First-principles data

## BaO4 (space group C2/c, No. 15)
PBEsol results
density of states within about 0.2 eV of the Fermi energy: 1.172 states/eV per atom
Voigt–Reuss–Hill shear modulus: 14.06 GPa
polycrystalline Young's modulus (Hill): 38.84 GPa
ν_H: 0.382
longitudinal wave velocity of the polycrystalline aggregate: 3.882 km/s
S-wave velocity of the polycrystalline material: 1.698 km/s

## aluminium diboride (AlB2), slab model of the (10-11) surface, about 10 Å thick, with Mn for the outermost Al
HSE06 results
density of states within about 0.2 eV of the Fermi energy: 0.123 states/eV per atom
spin polarization P close to the Fermi level: -15.98 %
largest local magnetic moment (spin contribution): 3.746 μ_B

## MgRh4Zn3 (space group R-3m), (11-20) surface, 10.6 Å film
r²SCAN results
density of states within about 0.2 eV of the Fermi energy: 0.751 states/eV per atom

## hexagonal samarium sesquioxide(0001) (space group P-3m1, No. 164), 5.8 Å film
r²SCAN results
density of states within about 0.2 eV of the Fermi energy: 1.939 states/eV per atom
spin polarization P close to the Fermi level: 100 %
largest local magnetic moment (spin contribution): 4.897 μ_B

## Sc6In2O (space group Fm-3m, No. 225)
r²SCAN+D3(BJ) results
density of states within about 0.2 eV of the Fermi energy: 1.087 states/eV per atom

## MgNiIn (space group Pnma), (010) surface, 4.3 Å film
rev-vdW-DF2 results
remark: doubtful
density of states within about 0.2 eV of the Fermi energy: 0.390 states/eV per atom

## HoCd2(11-20) (space group P6/mmm, No. 191), 9.8 Å film
PBEsol results
remark: doubtful: the run may have ended in a false, metastable or unconverged electronic or spin state
density of states within about 0.2 eV of the Fermi energy: 2.222 states/eV per atom
spin polarization P close to the Fermi level: -63.56 %
largest local magnetic moment (spin contribution): 3.528 μ_B

## VPt4 (space group I4/m, No. 87)
PBEsol results
density of states within about 0.2 eV of the Fermi energy: 1.211 states/eV per atom
Voigt–Reuss–Hill shear modulus: 111.4 GPa
polycrystalline Young's modulus (Hill): 295.3 GPa
elastic modulus C11: 418.0 GPa
elastic modulus C12: 195.4 GPa
elastic modulus C13: 231.1 GPa

## Nb3Au2, slab model of the (110) surface, about 10 Å thick, with Ta for the outermost Nb
HSE06 results
density of states within about 0.2 eV of the Fermi energy: 0.507 states/eV per atom

## Ba2YMoO6 (space group Fm-3m), (110) surface, 5.9 Å film
r²SCAN results
density of states within about 0.2 eV of the Fermi energy: 0.603 states/eV per atom

## SrCaPtAu, slab model of the (110) surface, about 8 Å thick, with Cu for the outermost Au
LDA results
remark: doubtful
density of states within about 0.2 eV of the Fermi energy: 0.435 states/eV per atom

## WRuNiSi3 (space group R3m), (11-20) surface, 3.9 Å film
PBEsol results
density of states within about 0.2 eV of the Fermi energy: 0.753 states/eV per atom

## HfNb2Mo (space group P4/mmm), (110) surface, 6.8 Å film
LDA results
density of states within about 0.2 eV of the Fermi energy: 1.231 states/eV per atom

## Y3Zn2Si4(010) (space group C2/m, No. 12), 8.1 Å film
HSE06 results
density of states within about 0.2 eV of the Fermi energy: 0.342 states/eV per atom

## Ba2In2Bi2P(010) (space group C2/m, No. 12), 10.8 Å film
vdW-DF3-opt2 results
remark: doubtful
density of states within about 0.2 eV of the Fermi energy: 0.305 states/eV per atom

## Mg3RhPt2(10-10) (space group P-3m1, No. 164), 11.4 Å film
r²SCAN results
density of states within about 0.2 eV of the Fermi energy: 0.376 states/eV per atom

## Mg2ScZn(110) (space group P4mm, No. 99), 8.9 Å film
HSEsol results
remark: doubtful
density of states within about 0.2 eV of the Fermi energy: 0.550 states/eV per atom

## Nb2VC2, slab model of the (001) surface, about 11 Å thick (on the ordered crystal's own axes), with Cr for the outermost V
MS-B86bl results
density of states within about 0.2 eV of the Fermi energy: 0.475 states/eV per atom
spin polarization P close to the Fermi level: 19.97 %
largest local magnetic moment (spin contribution): 2.761 μ_B

## Fe5Pt2PdNi2 (space group Pmmm), (110) surface, 6.4 Å film
r²SCAN results
density of states within about 0.2 eV of the Fermi energy: 0.693 states/eV per atom
spin polarization P close to the Fermi level: -58.53 %
largest local magnetic moment (spin contribution): 3.290 μ_B

## ZrSeTe (space group C2/m, No. 12)
r²SCAN+D3(BJ) results
density of states within about 0.2 eV of the Fermi energy: 0.078 states/eV per atom

## La2Y3 (space group R-3m), (10-11) surface, 9.3 Å film
PBEsol results
density of states within about 0.2 eV of the Fermi energy: 1.791 states/eV per atom

## Ba2Zn, slab model of the (110) surface, about 12 Å thick
HSE06 results
density of states within about 0.2 eV of the Fermi energy: 0.838 states/eV per atom

## HfVGe(001) (space group P4/nmm, No. 129), 21.6 Å film
PBEsol results
density of states within about 0.2 eV of the Fermi energy: 0.765 states/eV per atom

## CaZn2Bi2 (space group P-3m1, No. 164)
PBEsol+D3(BJ) results
density of states within about 0.2 eV of the Fermi energy: 0.067 states/eV per atom